Simulation summary

crystal & case & method & remark & result \\
\hline
Si(100) (2×1) surface with two H per dimer, one on each dimer atom & reaction Si-H* + CoCp(CO)2 → Si-Co(CO)2* + CpH (ligand exchange on a hydrogen-ended surface), 1.18 nm² surface cell & RPBE//r²SCAN+rVV10 & not checked against measurements; the saddle covers only part of the step & barrier height referenced to the adsorbed state 1.63 eV; ΔE$_{TS}$ with reactants at infinite separation as reference 1.97 eV; reverse activation energy from the adsorbed products 1.49 eV; energetic span of the reaction path, desorption included (largest rise from any state to a later one) 1.97 eV \\
H-passivated AlN(0001) & reaction AlCH3(g) + H* → AlH(CH3)* (insertion in a surface bond) at a surface Al atom, H on 3 of every 4 surface atoms, 1.00 nm² slab cell & r²SCAN+rVV10 & not checked against measurements & barrier height referenced to the adsorbed state 1.44 eV; ΔE$_{TS}$ with reactants at infinite separation as reference -1.88 eV; reverse activation energy 1.12 eV \\
α-cristobalite SiO$_{2}$(101) with 4.9 NH$_{2}$ per nm² & etch step (*O)2SiF2 + H2O(g) → (*O)SiF2(OH) + *OH (H2O breaking the Si-O back bond; once the site has reacted with 1 HF), 1.63 nm² surface cell & HSE06-D3(BJ)//r²SCAN+rVV10 with a ωB97M-V cluster correction & r2SCAN+rVV10 missed its lab check on barriers; the surface is metastable, as it has a lower form & E$_{act}$ (adsorbed reactants → TS) 1.42 eV; saddle-point energy relative to the separated-reactant asymptote 0.98 eV; reverse activation energy 0.88 eV \\
amorphous SiOCN containing 11 atomic percent hydrogen (modeled as Si$_{40}$O$_{40}$N$_{18}$C$_{10}$H$_{14}$) & reaction Si-O + CH3OH → Si-OCH3 + H-O of one molecule with one Si-O bond, for the bond that gave the lowest TS in the search & rev-vdW-DF2 on r²SCAN+rVV10 geometries & barely checked against measurements; the glass is a bond-switching model; probably about 0.2 eV too low, to judge by coupled cluster on molecules & barrier height from the molecule's lowest-energy configuration adjacent to the bond 0.81 eV \\